DFT results

Task: estimate the AM05 result for a Cd3SSeTe(010) slab (Cm) (film thickness 8.7 Å).
Answer: surface energy 0.27 J/m²